Crystal	Symmetry	System	Method	Calculated largest gap near E$_{F}$ [eV]	Calculated HOMO-LUMO energy gap ΔE$_{HL}$ [eV]
CaMgRb2F6	Fm-3m	neutral Mg interstitial, 30-atom cell	HSE06@PBE	6.353	2.172
alpha-calcium pentafluoroaluminate	-	neutral F vacancy ($\mathrm{V_{F}}$) (site 1 of 3), supercell of 28 atoms	GGA-PBE	4.926	0.974